When CoCl2* + H* → CoCl* + HCl* at the Si-terminated (111) facet of CoSi2 with 10.8 H per nm² already preadsorbed (1.12 nm² cell) is calculated with rev-vdW-DF2 (remark: the layer rearranges into a higher form than its reference, and a lower one may exist; the barrier may be too low, as DFT didn't follow the whole path), the Co-Cl bond length in the transition state (breaking bond) is 2.75 Å, the length of the forming Cl-H bond in the transition state is 1.41 Å, the magnitude of the TS imaginary frequency with the slab atoms held fixed is 50 1/cm, the net Bader charge on the adsorbate in the activated complex is -0.82 e and the zero-point energy correction to the forward activation energy is -0.06 eV.